First-principles data

* boron-doped SiGe (F-43m) with a dopant concentration of 2.2×10²⁰ atoms/cm³ (0.926% of the silicon replaced), non-SOC calculation, ordered alloy host at its undoped r2SCAN lattice constants, periodic neutral impurity array: LAK on r2SCAN geometries (remark: not checked against measurements) Fermi level below the valence band edge (undoped host with as many holes in rigid bands) 0.134 eV, density of states at the Fermi level (undoped host with as many holes in rigid bands) 2.5e+21 per eV per cm³
* Al-doped Si3Ge (P-4m2, 1.5×10²¹ cm⁻³, 12.5% of Ge sites substituted), non-SOC calculation, ordered alloy host at its undoped r2SCAN lattice constants, periodic neutral impurity array: HSE06 on r2SCAN geometries (remark: not checked against measurements) Fermi level below the valence band edge 0.399 eV, Fermi level below the conduction band edge 1.228 eV
* Si3Ge (P-4m2) with B on 1.56% of the Ge sites (1.9×10²⁰ cm⁻³), ordered alloy, periodic array of neutral dopants, at the undoped r2SCAN lattice, no spin-orbit coupling: r2SCAN meta-GGA (remark: not checked against measurements) Fermi level below the valence band edge (undoped host with as many holes in jellium) 0.124 eV
* 4H-SiC (P63mc) doped with aluminum to 3.0×10²¹ cm⁻³ (6.25% of the silicon sites), r2SCAN cell dimensions of the dopant-free crystal, periodic neutral dopants, h site 4-fold coordinated by C, local point group 3m, spin-orbit effects excluded: TASK on r2SCAN geometries (remark: not checked against measurements; another form is close in energy, and other methods may prefer it) Fermi level below the valence band edge (undoped host with as many holes in jellium) 0.345 eV
* 4H-SiC (P63mc) doped with indium to 1.0×10²¹ cm⁻³ (2.08% of the silicon sites), r2SCAN cell dimensions of the dopant-free crystal, periodic neutral dopants, h site 4-fold coordinated by C, local point group 3m, spin-orbit effects excluded: LAK on r2SCAN geometries (remark: not checked against measurements; another form is close in energy, and other methods may prefer it) Fermi level below the valence band edge (undoped host with as many holes in rigid bands) 0.165 eV, density of states at the Fermi level (undoped host with as many holes in rigid bands) 9.2e+21 per eV per cm³
* 4H-SiC (P63mc) doped with boron to 1.0×10²¹ cm⁻³ (2.08% of the carbon sites), periodically repeated neutral dopants, k site coordinated by 4 Si, r2SCAN lattice constants of the pristine host, site symmetry 3m, no SOC: TASK on r2SCAN geometries (remark: not checked against measurements; another form is close in energy, and other methods may prefer it) Fermi level below the valence band edge (undoped host with as many holes in jellium) 0.167 eV
* 2H-WS2 (P63/mmc) with P on 6.25% of the S sites (2.3×10²¹ cm⁻³), bulk layered crystal, periodic array of neutral dopants, at the undoped r2SCAN+rVV10 lattice, no spin-orbit coupling: HSE06 on r2SCAN+rVV10 geometries (remark: not checked against measurements) Fermi level below the valence band edge (undoped host with as many holes in rigid bands) 0.745 eV, density of states at the Fermi level (undoped host with as many holes in rigid bands) 9.6e+21 per eV per cm³
* Si3Ge (P-4m2) with B on 6.25% of the Ge sites (7.5×10²⁰ cm⁻³), ordered alloy, periodic array of neutral dopants, at the undoped r2SCAN lattice, no spin-orbit coupling: r2SCAN meta-GGA (remark: not checked against measurements) Fermi level below the valence band edge (undoped host with as many holes in jellium) 0.284 eV
* InP (F-43m) with C on 6.25% of the P sites (1.2×10²¹ cm⁻³), periodic array of neutral dopants, at the undoped r2SCAN+rVV10 lattice, no spin-orbit coupling: r2SCAN meta-GGA (remark: not checked against measurements) Fermi level below the valence band edge (undoped host with as many holes in rigid bands) 0.273 eV, density of states at the Fermi level (undoped host with as many holes in rigid bands) 7.1e+21 per eV per cm³
* beryllium-doped InP (F-43m) with a dopant concentration of 7.3×10²⁰ atoms/cm³ (3.7% of the indium replaced), periodic doping, neutral charge state, lattice vectors held at pristine r2SCAN+rVV10 values, SOC off: HSE06 on r2SCAN geometries (remark: not checked against measurements) Fermi level below the valence band edge (undoped host with as many holes in jellium) 0.211 eV
* 2H-WS2 (space group P63/mmc) with P replacing 2.08% of the S atoms (7.7×10²⁰ cm⁻³), bulk layered compound, periodic impurities in the neutral charge state, lattice vectors from r2SCAN+rVV10 before doping, SOC off: LAK on r2SCAN+rVV10 geometries (remark: not checked against measurements) Fermi level below the valence band edge 0.412 eV, Fermi level below the conduction band edge 1.528 eV
* 2H-MoS2 (P63/mmc) with P on 1% of the S sites (3.7×10²⁰ cm⁻³), bulk layered crystal, periodic array of neutral dopants, at the undoped r2SCAN+rVV10 lattice, no spin-orbit coupling: LAK on r2SCAN+rVV10 geometries (remark: not checked against measurements) Fermi level below the valence band edge (undoped host with as many holes in rigid bands) 0.243 eV, density of states at the Fermi level (undoped host with as many holes in rigid bands) 2.3e+21 per eV per cm³
* 2H-WSe2 (space group P63/mmc) with Nb replacing 3.12% of the W atoms (5.0×10²⁰ cm⁻³), bulk layered compound, periodic impurities in the neutral charge state, lattice vectors from r2SCAN+rVV10 before doping, SOC off: LAK on r2SCAN+rVV10 geometries (remark: not checked against measurements; the sampled k-points may miss some valleys) Fermi level below the valence band edge (undoped host with as many holes in jellium) 0.265 eV
* 4H-SiC (P63mc) with Al on 1.56% of the Si sites (7.6×10²⁰ cm⁻³), periodic array of neutral dopants, site beside 4 C (hexagonal), at the undoped r2SCAN lattice, site symmetry 3m, no spin-orbit coupling: HSE06 on r2SCAN geometries (remark: not checked against measurements; another form is close in energy, and other methods may prefer it) Fermi level below the valence band edge (undoped host with as many holes in rigid bands) 0.139 eV, density of states at the Fermi level (undoped host with as many holes in rigid bands) 8.2e+21 per eV per cm³
* aluminum-doped SiGe (F-43m) with a dopant concentration of 7.3×10²⁰ atoms/cm³ (3.12% of the germanium replaced), non-SOC calculation, ordered alloy host at its undoped r2SCAN lattice constants, periodic neutral impurity array: TASK on r2SCAN geometries (remark: not checked against measurements) Fermi level below the valence band edge (undoped host with as many holes in rigid bands) 0.329 eV, density of states at the Fermi level (undoped host with as many holes in rigid bands) 3.6e+21 per eV per cm³
* SiGe (F-43m) with Tl on 6.25% of the Si sites (1.5×10²¹ cm⁻³), ordered alloy, periodic array of neutral dopants, at the undoped r2SCAN lattice, no spin-orbit coupling: HSE06 on r2SCAN geometries (remark: not checked against measurements) Fermi level below the valence band edge (undoped host with as many holes in rigid bands) 0.446 eV, density of states at the Fermi level (undoped host with as many holes in rigid bands) 5.4e+21 per eV per cm³